Task: estimate the PET-OMat-S (machine-learned potential) result for Ni9Pd2Li (space group P-3m1) (constrained to the LiPd2Cu9 lattice) (remark: without LO-TO splitting).
Answer: highest zone-center phonon 392 cm-1